Calculated properties

| Formula | Space group | Method | Bulk modulus B [GPa] |
|---|---|---|---|
| monoclinic ordered Sb₂Te₁.₅Se₁.₅ | Cm | r²SCAN+rVV10 | 28.1 |